Calculated properties

The Se_Si–Sn_Si complex in silicon (spin state with total moment 1 μB for defect charge +1 and 0 μB for defect charge 0) was studied in DFT-r2SCAN (remark: such barriers missed their lab check, and real ones can be far lower), where its Marcus capture barrier (electron capture at charge +1) equals 0.34 eV.